Fe3Co2Ni7 (Amm2), neutral Co vacancy, 24-atom cell by HSE03 => density of states within about 0.4 eV of the Fermi level 0.286 states/eV per atom, spin polarisation near the Fermi level -27.73 %, net spin moment of the cell 35.26 μB, largest spin moment on one atom 3.405 μB
TaIrSi (Pnma), V substituting for Ta, 1 in 8 by PBEsol => density of states within about 0.4 eV of the Fermi level 0.385 states/eV per atom
germanium-III by PBEsol (remark: doubtful: the k-mesh, or the interpolation on it, may be too coarse) => lattice constant c 6.939 Å; vs measured: a = 5.93, c = 6.98 Å (st12)
MoCrC2 (P-3m1, No. 164), V_Cr^0 (site 2 of 2), 32-atom simulation cell, with respect to the elemental phases by PBEsol => formation energy 4.92 eV